DFT results

Formula	Symmetry	Method	Hole mass (harmonic mean over directions) [m_e]
MgCd3Zn4O8	P3m1	GGA-PBE	0.338